Calculated properties

HSE gives a (021)-oriented AuAsO4 surface [C2/c] (outermost layer O, subsurface half a plane of Au and As, from the bulk band edges) a CBM depth below vacuum of 5.37 eV.
r²SCAN gives a (210)-oriented SrCu2S2 surface [Pnma] (outermost layer S, subsurface S and Sr) an outward relaxation of surface S atoms relative to the slab center of 0.32 Å.
r²SCAN gives the (20-1) surface of θ-Al2O3 [C2/m] (ending in Al over O) an outward relaxation of surface Al atoms relative to the slab center of -0.63 Å.
r²SCAN gives a (010)-oriented Rb4P2S6·6H2O surface [P21/c] (outermost layer RbO, subsurface SH2) a calculated surface band gap of 3.83 eV.
r²SCAN gives the (110) surface of Heusler Ni2MnGe [Fm-3m] (ending in Ni2MnGe over Ni2MnGe) a magnetization integrated within the sphere around each topmost Ni atom of 0.39 μB and a magnetization integrated within the sphere around each topmost Mn atom of 4.06 μB.
r²SCAN predicts that V2Se3 [P21/m] has a mean atomic volume of 20.0 Å³ per atom.
r2SCAN+rVV10 predicts that a (110)-oriented BeSnSb2 surface [I-42d] (outermost layer Sb, subsurface BeSn, from the bulk band edges) has a CBM depth below vacuum of 4.44 eV.
r2SCAN+rVV10 with HSE06 band edges gives the Sb_Sn defect in Ag2CdSnSe2S2 [Fmm2] an unpaired electron count at charge +1 of 0.00 and an unpaired electron count at charge 0 of 1.
r2SCAN+rVV10 with HSE06 band edges gives the Va_Te defect in TlBiTe2 (thallium bismuth telluride) [R-3m] (remark: further charges may be stable) a zero-phonon transition energy for electron capture by the q = +1 defect of 0.35 eV, a Franck–Condon shift for electron capture at charge +1 of 0.28 eV, a ⟨ħω⟩ (e⁻ capture, initial q = +1) of 8 meV, a lower bound on the Huang–Rhys factor S for electron capture in charge state +1 of 34.7 and a classical barrier height Eb for radiationless electron capture at defect charge +1 of 0.00 eV.
r2SCAN with HSE06 band edges gives the Li_Cd defect in Suzuki phase Na6CdCl8 (at the chemical potential limit most favorable to the defect) a defect formation energy ΔHD,q (q = +1, EF = EV) of 2.22 eV, a defect formation energy ΔHD,q (q = 0, EF = EV) of 2.46 eV and a defect formation energy ΔHD,q (q = -1, EF = EV) of 3.36 eV.
r²SCAN gives a neutral Ba vacancy in BaB2S3O13 [Pnma] (Ba-rich) a ΔEf of 13.08 eV.
HSE predicts that Ti_Hf–F_O in baddeleyite-type hafnia (remark: shallow levels aren't counted) has a highest stable charge state of 1 e and a most negative thermodynamically stable charge state of -1 e.